DFT results

Within r2SCAN meta-GGA, Y2Fe2Si2C (C2/m) is found to have an electrons per atom (filled shells, Y 4d) of 2.1, an electrons per atom (filled shells, Fe 3d) of 6.9, a band centre from the Fermi level (filled shells, Fe 3d) of -2.39 eV, an electrons per atom (filled shells, Si 3p) of 3.0, a band centre from the Fermi level (filled shells, Si 3p) of -3.15 eV and an electrons per atom (filled shells, C 2p) of 3.3. Within r2SCAN meta-GGA, LaRh6Ge3Sb (P-6m2) is found to have an electrons per atom (filled shells, Ge 4s) of 1.4, a band centre from the Fermi level (filled shells, Ge 4s) of -9.28 eV, an electrons per atom (filled shells, Ge 4p) of 2.6, a band centre from the Fermi level (filled shells, Ge 4p) of -3.89 eV, an electrons per atom (filled shells, Sb 5s) of 1.5 and a band centre from the Fermi level (filled shells, Sb 5s) of -10.98 eV. SrPdGe (strontium palladium germanide) (P21/c) was studied in r2SCAN meta-GGA, where its electrons per atom (filled shells, Pd 4d) equals 9.4, its band centre from the Fermi level (filled shells, Pd 4d) equals -3.48 eV, its electrons per atom (filled shells, Ge 4s) equals 1.6, its band centre from the Fermi level (filled shells, Ge 4s) equals -8.60 eV, its electrons per atom (filled shells, Ge 4p) equals 3.3 and its band centre from the Fermi level (filled shells, Ge 4p) equals -2.51 eV. LaRhSb (I41md) was studied in r²SCAN+rVV10, where its electrons per atom (filled shells, La 5d) equals 2.0, its band centre from the Fermi level (filled shells, La 5d) equals -2.36 eV, its electrons per atom (filled shells, La 4f) equals 0.2, its band centre from the Fermi level (filled shells, La 4f) equals -1.47 eV, its electrons per atom (filled shells, Rh 4d) equals 8.5 and its band centre from the Fermi level (filled shells, Rh 4d) equals -2.09 eV. Within r2SCAN meta-GGA, PbCuScS3 (lead copper scandium sulfide) (Cmcm) is found to have an electrons per atom (filled shells, S 3p) of 4.8 and a band centre from the valence band top (filled shells, S 3p) of -3.12 eV. Within r2SCAN meta-GGA, AgMnIn4S8 (silver manganese indium sulfide) (R3m) is found to have an electrons per atom (filled shells, Ag 4d) of 9.7, a band centre from the Fermi level (filled shells, Ag 4d) of -3.53 eV, an electrons per atom (filled shells, Mn 3d) of 5.2, a band centre from the Fermi level (filled shells, Mn 3d) of -3.47 eV, an electrons per atom (filled shells, In 5s) of 0.9 and a band centre from the Fermi level (filled shells, In 5s) of -6.81 eV. K2RuOs3O12 (C2) was studied in r2SCAN meta-GGA, where its electrons per atom (filled shells, K 3p) equals 6.0, its band centre from the Fermi level (filled shells, K 3p) equals -13.55 eV, its electrons per atom (filled shells, Ru 4d) equals 5.7, its band centre from the Fermi level (filled shells, Ru 4d) equals -4.17 eV, its electrons per atom (filled shells, Os 5d) equals 5.1 and its band centre from the Fermi level (filled shells, Os 5d) equals -5.32 eV. Within r2SCAN meta-GGA, intermetallic TiRhPtCu (Pmmm) is found to have an electrons per atom (filled shells, Cu 3d) of 9.7 and a band centre from the Fermi level (filled shells, Cu 3d) of -3.31 eV. intermetallic AgGa2Sn (C2/c) was studied in r2SCAN meta-GGA, where its electrons per atom (filled shells, Ag 4d) equals 9.7, its band centre from the Fermi level (filled shells, Ag 4d) equals -5.41 eV, its electrons per atom (filled shells, Ga 4s) equals 1.3, its band centre from the Fermi level (filled shells, Ga 4s) equals -5.84 eV, its electrons per atom (filled shells, Ga 4p) equals 2.0 and its band centre from the Fermi level (filled shells, Ga 4p) equals -3.84 eV. Ta2BP (P63/mmc) was studied in r2SCAN meta-GGA, where its electrons per atom (filled shells, Ta 5d) equals 4.0, its band centre from the Fermi level (filled shells, Ta 5d) equals -3.48 eV, its electrons per atom (filled shells, B 2p) equals 2.6, its band centre from the Fermi level (filled shells, B 2p) equals -3.42 eV, its electrons per atom (filled shells, P 3p) equals 3.6 and its band centre from the Fermi level (filled shells, P 3p) equals -4.20 eV. intermetallic Ba8NiPdAu2 (P2/m) was studied in r2SCAN meta-GGA, where its electrons per atom (filled shells, Ba 5p) equals 6.0, its band centre from the Fermi level (filled shells, Ba 5p) equals -14.47 eV, its electrons per atom (filled shells, Ni 3d) equals 9.2, its band centre from the Fermi level (filled shells, Ni 3d) equals -1.44 eV, its electrons per atom (filled shells, Pd 4d) equals 9.7 and its band centre from the Fermi level (filled shells, Pd 4d) equals -2.96 eV. Within r2SCAN meta-GGA, ScRhAgIn (F-43m) is found to have an electrons per atom (filled shells, Sc 3d) of 1.8, a band centre from the Fermi level (filled shells, Sc 3d) of -2.29 eV, an electrons per atom (filled shells, Rh 4d) of 8.5, a band centre from the Fermi level (filled shells, Rh 4d) of -2.19 eV, an electrons per atom (filled shells, Ag 4d) of 9.7 and a band centre from the Fermi level (filled shells, Ag 4d) of -5.63 eV. Within r2SCAN meta-GGA, Ni8Pt2Sn (C2/m) is found to have an electrons per atom (filled shells, Sn 5p) of 3.1 and a band centre from the Fermi level (filled shells, Sn 5p) of -4.65 eV. CsCuMnBr6 (cesium copper manganese bromide) (P1) was studied in r²SCAN+U+rVV10, where its electrons per atom (filled shells, Cs 5p) equals 6.0, its band centre from the valence band top (filled shells, Cs 5p) equals -6.99 eV, its electrons per atom (filled shells, Cu 3d) equals 9.5, its band centre from the valence band top (filled shells, Cu 3d) equals -3.35 eV, its electrons per atom (filled shells, Mn 3d) equals 5.1 and its band centre from the valence band top (filled shells, Mn 3d) equals -3.95 eV. Within r2SCAN meta-GGA, YZr2InN (P4/mmm) is found to have an electrons per atom (filled shells, Y 4d) of 2.1, a band centre from the Fermi level (filled shells, Y 4d) of -2.50 eV, an electrons per atom (filled shells, Zr 4d) of 2.8, a band centre from the Fermi level (filled shells, Zr 4d) of -2.21 eV, an electrons per atom (filled shells, In 5s) of 1.1 and a band centre from the Fermi level (filled shells, In 5s) of -6.44 eV. two-layer pseudowollastonite (CaSiO3) (C2/c) was studied in r2SCAN meta-GGA, where its electrons per atom (filled shells, Si 3p) equals 0.9, its band centre from the valence band top (filled shells, Si 3p) equals -3.92 eV, its electrons per atom (filled shells, O 2p) equals 5.2 and its band centre from the valence band top (filled shells, O 2p) equals -2.18 eV. SrLa4P5 (strontium lanthanum phosphide) (Immm) was studied in r²SCAN+rVV10, where its electrons per atom (filled shells, La 5d) equals 1.9, its electrons per atom (filled shells, La 4f) equals 0.2, its band centre from the Fermi level (filled shells, La 4f) equals -0.74 eV, its electrons per atom (filled shells, P 3p) equals 4.1 and its band centre from the Fermi level (filled shells, P 3p) equals -1.04 eV. Rb2UO2F4 (C2/m) was studied in r2SCAN meta-GGA, where its electrons per atom (filled shells, O 2p) equals 4.5, its band centre from the valence band top (filled shells, O 2p) equals -1.77 eV, its electrons per atom (filled shells, F 2p) equals 5.5 and its band centre from the valence band top (filled shells, F 2p) equals -2.41 eV. Within r2SCAN meta-GGA, YPt2CuSi2 (yttrium platinum copper silicide) (P-3m1) is found to have an electrons per atom (filled shells, Y 4d) of 2.1, a band centre from the Fermi level (filled shells, Y 4d) of -2.97 eV, an electrons per atom (filled shells, Pt 5d) of 9.0, a band centre from the Fermi level (filled shells, Pt 5d) of -4.54 eV, an electrons per atom (filled shells, Cu 3d) of 9.7 and a band centre from the Fermi level (filled shells, Cu 3d) of -3.42 eV. Within r2SCAN meta-GGA, Sr2Ir3Sb4 (Fmmm) is found to have an electrons per atom (filled shells, Ir 5d) of 8.2, a band centre from the Fermi level (filled shells, Ir 5d) of -3.13 eV, an electrons per atom (filled shells, Sb 5s) of 1.7, a band centre from the Fermi level (filled shells, Sb 5s) of -9.86 eV, an electrons per atom (filled shells, Sb 5p) of 3.6 and a band centre from the Fermi level (filled shells, Sb 5p) of -3.73 eV. intermetallic Ba3Ir4Sn16 (I4/mmm) was studied in r2SCAN meta-GGA, where its electrons per atom (filled shells, Sn 5p) equals 2.7 and its band centre from the Fermi level (filled shells, Sn 5p) equals -3.18 eV. Bi3Ru3O11 (bismuth ruthenium oxide) (Pn-3) was studied in r2SCAN meta-GGA, where its electrons per atom (filled shells, Bi 6s) equals 1.8, its band centre from the Fermi level (filled shells, Bi 6s) equals -9.59 eV, its electrons per atom (filled shells, Bi 6p) equals 1.3, its band centre from the Fermi level (filled shells, Bi 6p) equals -4.99 eV, its electrons per atom (filled shells, Ru 4d) equals 5.9 and its band centre from the Fermi level (filled shells, Ru 4d) equals -4.01 eV. Within r²SCAN+rVV10, C16H12Cu2HgI4N2S (C2/c) is found to have an electrons per atom (filled shells, N 2p) of 3.7, a band centre from the valence band top (filled shells, N 2p) of -5.50 eV, an electrons per atom (filled shells, H 1s) of 0.7, a band centre from the valence band top (filled shells, H 1s) of -6.58 eV, an electrons per atom (filled shells, Cu 3d) of 9.7 and a band centre from the valence band top (filled shells, Cu 3d) of -1.23 eV. Within r2SCAN meta-GGA, Sr12Al14O33 (strontium aluminum oxide) (I-4) is found to have an electrons per atom (filled shells, Al 3p) of 0.7, a band centre from the valence band top (filled shells, Al 3p) of -4.74 eV, an electrons per atom (filled shells, O 2p) of 5.3 and a band centre from the valence band top (filled shells, O 2p) of -3.70 eV.